formula & system & functional & remark & result \\
\hline
bare (110) face of molybdenum & reaction [C8H17S]* + MoCl5 → Cl* + [C8H17S]MoCl4* at a full inhibitor layer of 1-octanethiol (bound by OctSH → C8H17S* + ½ H2; 5.9 per nm²), less one molecule per cell,, 1.54 nm² cell & r2SCAN+rVV10 & not checked against measurements; the reference layer relaxed to a lower form; the top may be a constrained point on the way into the layer & apparent activation energy relative to the separated reactants -0.55 eV \\
Si(110), with one H on each top Si atom & band of the bend of SiH bonded to three Si (8 modes per cell) at the reacting site after the step Si-H* + MoO2Cl2 → Si-MoO2Cl* + HCl, 1.3 nm² cell & rev-vdW-DF2 & the product may have lower forms & intensity-weighted band center in the harmonic approximation 607 cm-1 \\
O on N's site in a stack of amorphous Ta2O5 between TiN(001) electrodes with 5.2 more O per nm² & 4.3 Å inside the electrode from interface 1, at a site bonded to 6 Ti, 8.6×10¹³ per cm² & PBEsol & one site in one model; only its sign was checked against measurements & change in n-type Schottky barrier height, ΔSBH_n (positive with rising EWF) 0.00 eV \\
clean Cu(111) compared with amorphous SiO2 with an OH density of 4.1 nm⁻² & initial uptake of MoCl5 after the inhibitor acetylacetone (enol) (100 Pa; a layer with a one-molecule gap in each cell wherever it stays), precursor at 10 Pa & transition-state theory on optB88-vdW//r2SCAN+rVV10 (no better than guessing on published processes) & r2SCAN+rVV10 missed its lab check on sticking probabilities; first steps on ideal surfaces, not a film's selectivity; one patch of a glass that a learned potential made; the slab has a lower form; this approach missed its lab check on selectivity; uptake on Cu(111) may be too high; uptake on SiO2 may be too low & log10 of the uptake rate ratio of Cu(111) to SiO2 at 250 °C 0.0; log10 of the uptake rate ratio of Cu(111) to SiO2 at 400 °C 0.4; log10 of the uptake rate ratio of Cu(111) to SiO2 at 550 °C 0.3 \\
amorphous SiO2 surface bearing 4.1 Si-CH3 groups per square nanometer & etch step (*O)3Si(CH3) + H2O(g) → (*O)3Si(OH) + CH4(g) (H2O replacing CH3), at the Si that starts bonded to O at 1.61, O at 1.64, O at 1.66 and C at 1.84 Å, whose 1.84 Å bond breaks, 1.45 nm² cell & r2SCAN+rVV10 & this method missed its lab check on barriers; may include the release of crowding strain; one patch of a glass that a learned potential made; one site of one small amorphous model & activation barrier relative to the adsorbed reactants 2.15 eV; E_TS (relative to separated reactants) 1.76 eV; E(TS) − E(adsorbed products) 3.13 eV \\
bare Ru(0001) & reaction RuO4 → RuO3* + O* at a full inhibitor layer of trimethoxy(propyl)silane (bound by Si(nPr)(OMe)3 → SiC6H15O3* + ½ H2; 1.9 per nm²), less one molecule per cell,, 1.57 nm² cell & r2SCAN+rVV10 & an unconfirmed saddle & transition-state Ru-O distance of the reacting pairs, shorter of the two 2.05 Å; longer of the two reacting Ru-O distances at the TS 2.30 Å \\
the first intermediate in the aqueous cleavage of the Si-Si bond of SiH2-Si on an edge of a ten-atom cage cut from silicon and capped with H, as on a (100) face (a cluster model of silicon) by OH⁻ & 3 further explicit waters, etchant at 1 mol/L, associative path; at this point: adduct & ωB97M-V/SMD//B3LYP-D4 & - & Wiberg bond index of the Si–Si bond to the leaving group 0.96; net atomic charge of the silicon centre from intrinsic atomic orbitals 0.70 e; intrinsic atomic orbital (IAO) charge of the departing silicon -0.01 e; Wiberg bond order (WBO) of the new silicon–oxygen bond 0.53 \\
amorphous Al2O3 surface with an OH density of 7.2 nm⁻² & reaction PhPO3H2 → C6H6O3P* + H* (by O-H scission; PhPO3H2 = phenylphosphonic acid), 1.11 nm² cell, gas at 10 Pa & transition-state theory on ωB97M-V//r2SCAN+rVV10 & r2SCAN+rVV10 missed its lab check on sticking probabilities; a lower path may exist; includes a surface proton's move; one patch of a glass that a learned potential made; other bonds change too; the slab has a lower form; with estimated vibrations & log10 of the surface reaction rate constant relative to the adsorbed state, k in s⁻¹, T = 250 °C 6.0 \\
polar orthorhombic (Pca21) Hf0.5Zr0.5O2 with Te on 6.25% of the cation sites & stress-free, one quasi-random Hf15Zr15Te2O64 cell, lowest unconstrained path found for polarization reversal in 32 formula units & r2SCAN+rVV10 & - & transition-state cell volume normalised by the number of cation sites 33.66 Å^3; theoretical VBM–CBM gap (at the transition state) 3.64 eV \\
amorphous InGaZnO4 (cooled at 270 K/ps) & Ga atom (bonded to 5 O at 1.90 to 2.11 Å), defect-free, quenched sample 4 & r2SCAN with semicore states & such values missed their lab check; a learned potential made the glass & ⁷¹Ga QCC (C_Q) -12.3 MHz \\
otherwise H-covered Si(001)-2×1, with one Sn atom just under the site & reaction SiHCl3(g) → SiHCl2* + Cl* (dissociative adsorption) at the two atoms of one dimer (bare Si and bare Si), 2.36 nm² cell & transition-state theory on HSE06-D3(BJ)//r2SCAN+rVV10 & r2SCAN+rVV10 missed its lab check on barriers & log10(k/s⁻¹) from the adsorbed state at 800 °C 11.1; log10(k/s⁻¹) from the adsorbed state at 1000 °C 11.2 \\
Ge-I & Re at a substitutional site, charge -1, no free-carrier scattering & PBEsol (partly with r2SCAN force constants) + T-matrix and Boltzmann transport & the same calculation in r2SCAN missed its lab check on dopants that give free carriers; the host's gap nearly or wholly closes in this functional & lattice thermal conductivity at 300 K for a defect concentration of 1 × 10¹⁷ cm⁻³ 49.8 W/m·K; 300 K lattice thermal conductivity at a defect density of 1E18 cm-3 49.3 W/m·K; lattice thermal conductivity κ_l (300 K, 1e19 defects/cm³) 45.0 W/m·K; 300 K lattice thermal conductivity at a defect density of 1E20 cm-3 31.2 W/m·K; lattice thermal conductivity at 300 K for a defect concentration of 1 × 10²¹ cm⁻³ 13.8 W/m·K \\